DFT results

DFT-LDA predicts that Cu2ZnSiTe2Se2 (P1) (remark: doubtful: it includes the strain energy of another functional's geometry) has a mixing enthalpy with respect to P1 Cu2ZnSiTe4 and P1 Cu2ZnSiSe4 of 9.655 meV atom⁻¹. sX-LDA predicts that Cu4Zn2Si2Te7Se (P1) (remark: doubtful: it includes the strain energy of another functional's geometry) has a mixing enthalpy with respect to P1 Cu2ZnSiTe4 and P1 Cu2ZnSiSe4 of 9.127 meV atom⁻¹.